Simulation summary

Compound	Symmetry	Case	Method	Remark	ΔHf [eV per atom]
Al5NbTi6	Cmmm	-	SevenNet-l3i5 (machine-learned potential)	doubtful: it relaxed to a cell whose proportions differ from the given one's by over 8%	-0.34
Ca2CrIO3	P4/nmm	-	rVV10	-	-2.55
Mg2Pd3Pt9Sc2	Cm	42% unlike-species pairs, Cm ordering	r2SCAN meta-GGA	-	-0.83
MnSrZn3	Pm-3m	-	HSE06 hybrid DFT	not the ground state	0.16